First-principles data

r2SCAN gives Ge substituting for Al at the Σ5 (310)[001] symmetric tilt grain boundary in θ-CuAl₂ (solute on the Al site 3.5 Å away from the interface plane, boundary area of 0.91 nm² per solute atom) (remark: not checked against measurements) a segregation energy relative to a substitutional site in bulk CuAl₂ (negative = favorable segregation) of -0.02 eV.